amorphous SiO$_{2}$ slab bearing 4.1 OH per square nanometer of surface, band of the Si-O stretch of O bonded to Hf and Si (one mode per cell) at the reacting site after the step O-H* + O-Hf(OMe)3* → (O)2Hf(OMe)2* + MeOH (earlier: Hf(OMe)4 monomer binds at O-H and loses OMe as MeOH), computational cell 1.5 nm² in area / r2SCAN+rVV10 (remark: one small patch, and a learned potential made the glass; the product may have lower forms) / ⟨d⟩ of the stretching bonds: 1.592 Å / Cartesian harmonic force constant k coupling the two atoms along their bond: 29.6 eV/Å²
hydroxylated monoclinic HfO$_{2}$(001) slab carrying 7.6 bridging OH groups per square nanometer, band of the O-H stretch of weakly hydrogen-bonded OH bonded to two Hf (the lower in wavenumber of 2 such; one mode per cell) at the reacting site after the step O-H* + (O)2HfCl2* → (O)3HfCl* + HCl (earlier: HfCl4 binds at O-H and loses Cl as HCl, then the grafted group loses Cl as HCl to another O-H; one surface proton had also moved), computational cell 1.1 nm² in area / PBEsol (remark: the product may have lower forms) / ⟨d⟩ of the stretching bonds: 0.986 Å
amorphous InGaZnO$_{4}$ slab bearing 6.9 OH per square nanometer of surface, band of the antisymmetric C-H stretch of CH3 bonded to N (the higher in wavenumber of 2 such; 2 modes per cell) at the reacting site before the step O-H* + O-SiMe2(NMe2)* → (O)2SiMe2* + HNMe2 (earlier: SiMe2(NMe2)2 binds at O-H and loses NMe2 as HNMe2), computational cell 1.2 nm² in area / PBEsol (remark: one small patch, and a learned potential made the glass) / ⟨d⟩ of the stretching bonds: 1.103 Å
otherwise H-saturated Si(110) surface, band of the Si-N stretch of NH2 bonded to Si (one mode per cell) at the reacting site after the step NH3(g) → NH2* + H* (at two bonded surface atoms (bare Si and bare Si)), computational cell 1.3 nm² in area / rev-vdW-DF2 (remark: the product may have lower forms) / ⟨d⟩ of the stretching bonds: 1.743 Å
β-Si$_{3}$N$_{4}$(0001) with 6.0 NH$_{2}$/nm² and 6.0 NH/nm², band of the Si-N stretch of NH2 bonded to Si (one mode per cell) at the reacting site after the step N-H* + SiMe3Cl → N-SiMe2Cl* + CH4, computational cell 1.5 nm² in area / rev-vdW-DF2 (remark: the product may have lower forms) / ⟨d⟩ of the stretching bonds: 1.736 Å
hydroxyl-terminated α-Al$_{2}$O$_{3}$(0001) (15.3 μ-OH/nm²), band of the O-H stretch of hydrogen-bonded OH bonded to two Al and Ru (the higher in wavenumber of 2 such; one mode per cell) at the reacting site after the step O-H* + RuCp2 → O-Ru(C5H5)* + CpH, computational cell 1.4 nm² in area / r2SCAN+rVV10 (remark: the product may have lower forms) / ⟨d⟩ of the stretching bonds: 0.968 Å / Cartesian harmonic force constant k coupling the two atoms along their bond: 45.3 eV/Å² / H-bond contact distance between H and O: 1.95 Å
amorphous Ta$_{2}$O$_{5}$ slab bearing 4.7 OH per square nanometer of surface, band of the Ta-O stretch of OH bonded to Ta (the lower in wavenumber of 2 such; one mode per cell), computational cell 1.3 nm² in area / r2SCAN+rVV10 (remark: one small patch, and a learned potential made the glass) / ⟨d⟩ of the stretching bonds: 1.977 Å / Cartesian harmonic force constant k coupling the two atoms along their bond: 13.7 eV/Å²
bare Ru(0001), band of the Pt-C stretch of CH3 bonded to Pt (mixed with the skeletal bend at C bonded to three C and Pt; skeletal bend at CH bonded to two C, Pt and Ru; one mode per cell) at the reacting site after the step Pt(MeCp)Me3 → C9H15Pt* + H* (Pt(MeCp)Me3 dissociates at a C-H bond of the ring's methyl), 1.0 nm² cell / rev-vdW-DF2 (remark: the product may have lower forms) / ⟨d⟩ of the stretching bonds: 2.052 Å
clean Mo(110), band of the C-H stretch of CH bonded to two C and Mo (one mode per cell) at the reacting site before the step C5H5* → C5H4* + H* (earlier: Cp is adsorbed alone), computational cell 1.1 nm² in area / r2SCAN+rVV10 / ⟨d⟩ of the stretching bonds: 1.081 Å / Cartesian harmonic force constant k coupling the two atoms along their bond: 33.6 eV/Å²
clean Ir(111), band of the C-H stretch of CH bonded to two C, Ir and Ru (one mode per cell) at the reacting site after the step Ru(EtCp)2 → C14H17Ru* + H* (Ru(EtCp)2 dissociates at a C-H bond of an ethyl's CH3), computational cell 1.0 nm² in area / PBEsol (remark: the product may have lower forms) / ⟨d⟩ of the stretching bonds: 1.169 Å